First-principles data

Zn6PtIr (Fmmm, no. 69) was studied in DFT-r2SCAN, where its Bader partial charge averaged over Ir sites equals -0.89 e, its Bader partial charge averaged over Pt sites equals -0.89 e and its Bader partial charge averaged over Zn sites equals 0.30 e.